crystal  case  method  remark  NQCC C_Q for ¹⁷O [MHz]
amorphous InGaZnO4 generated with a cooling rate of 270 K/ps  O atom (bonded to 1 In and 2 Ga at 1.83 to 2.30 Å), quenched structure 2, no defects  HSE06 on r2SCAN geometries  such values missed their lab check; a learned potential made the glass  6.09